DFT results

When a substitutional H impurity at the N site (H(N)) in ScAl7N8 [Cm] (ordered alloy, Wyckoff 4b, NN: 3 Al + 1 Sc, d_avg = 1.91 Å) is calculated with r2SCAN, the distance from the H atom to its nearest neighbour, Al (charge +2) is 1.94 Å, the displacement of the H atom from the lattice site (charge +2) is 0.23 Å, the distance from the H atom to its nearest neighbour, Al (charge 0) is 1.70 Å, the displacement of the H atom from the lattice site (charge 0) is 1.29 Å, the distance from the H atom to its nearest neighbour, Al (charge -1) is 1.71 Å and the displacement of the H atom from the lattice site (charge -1) is 1.30 Å.
When H on N's site in wurtzite AlN [P63mc] is calculated with DD-RSH-CAM, the distance from the H atom to its nearest neighbour, Al (charge -2) is 1.74 Å and the displacement of the H atom from the lattice site (charge -2) is 1.34 Å.